Computed values

With r2SCAN+SOC, we obtain for the (101̄0) surface plane of La₃Te₂S in #164 (d_slab = 11.2 Å) a density of states within about 0.2 eV of the Fermi level of 0.801 states/eV per atom.